Simulation summary

When La4Ti4SiGeO18 (Cm) is calculated with HSE (remark: doubtful: the cell and its end members may not have kept one structure), the excess enthalpy over a mechanical mixture of C2/m La2Ti2SiO9 and C2/m La2Ti2GeO9 is -0.537 meV/atom.